First-principles data

When TiCuLi$_{2}$NaSe$_{4}$ (space group P$\bar{4}$2m) is calculated with GLLB-SC (remark: doubtful), the hole effective mass (harmonic mean over directions) is 1.417 mₑ.
When ordered Mg$_{0.5}$Cd$_{0.5}$Sn$_{0.5}$Ge$_{0.5}$O$_{3}$ (space group R3) (biaxially strained by +1.5% in the (0001) plane) is calculated with DFT (r2SCAN), the hole effective mass (harmonic mean over directions) is 2.040 mₑ, the strain energy per atom is 5.532 meV atom⁻¹ and the average in-plane stress (tensile positive) is 5.615 GPa.
We ran mBJ on ordered Ta$_{0.5}$Nb$_{0.5}$N (space group Imm2) and found that its hole effective mass (harmonic mean over directions) is 0.209 mₑ.
When lead oxymolybdate (space group C2/m) is calculated with LAK, the hole effective mass (harmonic mean over directions) is 2.008 mₑ.
When W3MoS4Se4 (space group P3m1) is calculated with DFT (PBEsol), the hole effective mass (harmonic mean over directions) is 0.759 mₑ.
When ordered Cd$_{0.5}$Zn$_{0.5}$S$_{0.75}$Se$_{0.25}$ (space group P3m1) ([1$\bar{1}$00] axis strained uniaxially by +2.4%) is calculated with DFT (PBEsol), the hole effective mass (harmonic mean over directions) is 0.336 mₑ, the strain energy per atom is 2.259 meV atom⁻¹ and the uniaxial stress σ (positive in tension) is 1.448 GPa.
We ran DFT (PBEsol) on GaScO$_{3}$ (space group C2/m) (remark: doubtful) and found that its hole effective mass (harmonic mean over directions) is 1.369 mₑ.
We ran DFT (PBEsol) on ordered In$_{0.25}$Al$_{0.75}$N (space group P3m1) (under an applied pressure of 5 GPa) and found that its hole effective mass (harmonic mean over directions) is 0.726 mₑ.
When a 2D sheet of gallium monotelluride is calculated with DFT (r2SCAN), the hole effective mass (harmonic mean over directions) is 1.908 mₑ.
When tetragonal rutile tin(IV) oxide is calculated with DFT (PBE), the hole effective mass (harmonic mean over directions) is 1.474 mₑ.
When AlB$_{4}$N$_{5}$ (space group Fmm2) is calculated with PBE+D3(BJ), the hole effective mass (harmonic mean over directions) is 1.278 mₑ.
We ran DFT (PBEsol) on TaNbO5 (space group P2/m) (+1.5% biaxial strain in the (001) plane) and found that its hole effective mass (harmonic mean over directions) is 2.043 mₑ, its strain energy per atom is 7.187 meV atom⁻¹ and its average in-plane stress (tensile positive) is 5.856 GPa.
We ran DFT (PBE) on ordered Cd$_{0.75}$Zn$_{0.25}$Se (space group P3m1) and found that its hole effective mass (harmonic mean over directions) is 0.176 mₑ.
When PbRbI$_{2}$Br (space group Pmmm) is calculated with DFT (PBEsol), the hole effective mass (harmonic mean over directions) is 0.403 mₑ.
We ran PBE+D3(BJ) on VNb$_{2}$TaO$_{10}$ (space group Pm) (remark: doubtful) and found that its hole effective mass (harmonic mean over directions) is 2.208 mₑ.
When ordered Al$_{0.25}$Ga$_{0.75}$BNP (space group P$\bar{6}$m2) (biaxially strained by +3% in the (0001) plane) is calculated with optB88-vdW (remark: doubtful: the gap is so narrow that the bands may be inverted), the hole effective mass (harmonic mean over directions) is 1.169 mₑ.
When a 2D sheet of germanium(II) telluride is calculated with DFT (PBE), the hole effective mass (harmonic mean over directions) is 0.146 mₑ.
When ordered AlAs$_{0.5}$P$_{0.5}$ (space group P3m1) is calculated with rSCAN, the hole effective mass (harmonic mean over directions) is 0.381 mₑ.
We ran PBE+D3(BJ) on tetragonal bismuth(III) oxybromide (space group P4/nmm) and found that its hole effective mass (harmonic mean over directions) is 1.019 mₑ.
We ran DFT (PBE) on titanium(IV) oxide (space group Pnma) (biaxially strained by -1.5% in the (001) plane) and found that its hole effective mass (harmonic mean over directions) is 2.776 mₑ, its strain energy per atom is 0.629 meV atom⁻¹ and its average in-plane stress (tensile positive) is -0.344 GPa. In the lab, unstrained TiO2 (anatase, I41/amd) shows a hole mass of 0.8 m_e.
We ran GLLB-SC on BaSrTi2O6 (space group I4mm) (+3% uniaxial strain along [100]) (remark: doubtful) and found that its hole effective mass (harmonic mean over directions) is 1.294 mₑ.
We ran DFT (PBE) on lead(II) zirconate (space group Pm$\bar{3}$m) (remark: doubtful) and found that its hole effective mass (harmonic mean over directions) is 1.645 mₑ.
When SiCN$_{2}$H$_{5}$BrCl$_{2}$ (space group Pmm2) (under an applied pressure of 1 GPa) is calculated with rev-vdW-DF2, the hole effective mass (harmonic mean over directions) is 0.206 mₑ.
When Ge$_{2}$Sc$_{2}$Te$_{5}$ (space group P$\bar{3}$m1) is calculated with DFT (PBEsol), the hole effective mass (harmonic mean over directions) is 0.777 mₑ.
We ran DFT (PBEsol) on ordered Mg$_{0.25}$Cd$_{0.25}$Zn$_{0.5}$O (space group Amm2) ([010] axis strained uniaxially by -0.8%) and found that its hole effective mass (harmonic mean over directions) is 0.492 mₑ, its strain energy per atom is 0.282 meV atom⁻¹ and its uniaxial stress σ (positive in tension) is -0.725 GPa.
When cubic calcium hafnium oxide (under an applied pressure of 2 GPa) is calculated with DFT (PBE) (remark: doubtful), the hole effective mass (harmonic mean over directions) is 1.295 mₑ.
When ScLuAl2O6 (space group I-42m) is calculated with DFT (PBEsol), the hole effective mass (harmonic mean over directions) is 1.113 mₑ.
We ran LAK on ordered Mg$_{0.5}$Zn$_{0.5}$Se (space group Cm) and found that its hole effective mass (harmonic mean over directions) is 0.503 mₑ.
We ran DFT (PBEsol) on Ta3NbO10 (space group Pm) (at 5 GPa) and found that its hole effective mass (harmonic mean over directions) is 2.008 mₑ.
We ran LDA+SOC on Ga2PAs (space group Pmn21) (+2% biaxial strain in the (001) plane, other dimensions held) and found that its hole effective mass (harmonic mean over directions) is 0.091 mₑ.
We ran PBEsol+D3 on ordered Mg$_{0.5}$Zn$_{0.5}$Cl$_{2}$ (space group C2/m) (remark: doubtful) and found that its hole effective mass (harmonic mean over directions) is 1.619 mₑ.
We ran mBJ on YScO$_{3}$ (space group R3c) ([0001] axis strained uniaxially by -0.75%) (remark: doubtful) and found that its hole effective mass (harmonic mean over directions) is 2.259 mₑ.